r2SCAN predicts that CaHf2N3 (Immm, orthorhombic) has an interband ε2 (3 eV) of 4.5 and an interband ε2 (5 eV) of 6.0.
r2SCAN predicts that La5In (Cmmm, orthorhombic) has an interband ε2 (3 eV) of 7.7 and an interband ε2 (5 eV) of 4.7.
r2SCAN+rVV10 predicts that RuIBr2 (Amm2, orthorhombic) has an interband ε2 (3 eV) of 4.9 and an interband ε2 (5 eV) of 3.7.
r2SCAN gives MgNi3Ga2 (P63/mmc, hexagonal) an interband ε2 (3 eV) of 9.6 and an interband ε2 (5 eV) of 8.7.
r2SCAN predicts that La2Pt3Ge (Fmmm, orthorhombic) has an interband ε2 (0.5 eV) of 60, an interband ε2 (0.75 eV) of 64, an interband ε2 (1 eV) of 51, an interband ε2 (1.25 eV) of 32, an interband ε2 (1.5 eV) of 23 and an interband ε2 (2 eV) of 14.
r2SCAN predicts that Au3Ga2Sn (Pmma, orthorhombic) has an interband ε2 (3 eV) of 10 and an interband ε2 (5 eV) of 4.6.
r2SCAN gives CaAlGe (P-6m2) an interband ε2 (0.5 eV) of 0.00, an interband ε2 (0.75 eV) of 0.01, an interband ε2 (1 eV) of 6.8, an interband ε2 (1.25 eV) of 21, an interband ε2 (1.5 eV) of 9.3 and an interband ε2 (2 eV) of 7.2.
r2SCAN gives Sr2MgPt3Sb4 (P-4m2, tetragonal) an interband ε2 (3 eV) of 10 and an interband ε2 (5 eV) of 7.6.
r2SCAN gives HfRhIr (P63/mmc, hexagonal) an interband ε2 (0.5 eV) of 40, an interband ε2 (0.75 eV) of 35, an interband ε2 (1 eV) of 20, an interband ε2 (1.25 eV) of 16, an interband ε2 (1.5 eV) of 17 and an interband ε2 (2 eV) of 21.
r2SCAN gives Nb14WRh (Cmmm) an interband ε2 (3 eV) of 19 and an interband ε2 (5 eV) of 19.
r2SCAN gives TaFe2Al5 (I4/mmm, tetragonal) an interband ε2 (3 eV) of 16 and an interband ε2 (5 eV) of 13.
r2SCAN predicts that Ca5Ir2Bi (I4/mcm, tetragonal) has an interband ε2 (0.5 eV) of 37, an interband ε2 (0.75 eV) of 22, an interband ε2 (1 eV) of 20, an interband ε2 (1.25 eV) of 14, an interband ε2 (1.5 eV) of 8.6 and an interband ε2 (2 eV) of 9.7.